Computed values

According to HSE06, C_O-Ta_Hf in monoclinic HfO2 (P2_1/c) (charge 0, spin 1/2, on the O site with 4 Hf at a mean 2.20 Å, about C1 symmetry, nucleus: Hf with 6 O at 2.03 to 2.25 Å and 1 C at 2.34 Å, 2.34 Å from the atom with the most spin) (remark: this charge is never the stable one) has a ∫(ρ↑ − ρ↓) dV over the atom's Voronoi cell of 0.074 electrons, a PAW-sphere s spin population of the atom of 0.002 electrons, a net p-electron spin within the atom's projector augmented-wave sphere of 0.007 electrons and a d-orbital spin population in the atom's PAW sphere of 0.055 electrons.
According to DD-PBE0 on HSE06 geometries, Re on Si's site in 4H-SiC (P63mc) (4H polytype, charge 0, spin 1/2, on the hexagonal site of Si, about Cs symmetry, nucleus: Re with 4 C at 2.00 to 2.01 Å, part of the defect and with the most spin) (remark: a mean over unlike nuclei or directions) has a ∫(ρ↑ − ρ↓) dV over the atom's Voronoi cell of 0.712 electrons.
At the r2SCAN on HSE06 geometries level, Au on Si's site next to Ge on Si's site in diamond cubic Si (Fd-3m) (charge 0, spin 3/2, about C3v symmetry, nucleus: Si with 3 Si at 2.34 Å and 1 Au at 2.42 Å, 2.42 Å from the atom with the most spin, mean of 3 alike) (remark: the ground state is unsure) shows a ∫(ρ↑ − ρ↓) dV over the atom's Voronoi cell of 0.286 electrons.